DFT (LDA) gives Cd substituting for Zn (next to 6 Cu and 6 Zn) in Cu4Zn5 (I4/mmm) (1 in 15) a DOS within ~0.4 eV of E_F of 0.234 states/eV per atom.

DFT-r2SCAN predicts that WMoP2Sb2 (Cm) has a DOS within ~0.4 eV of E_F of 0.240 states/eV per atom.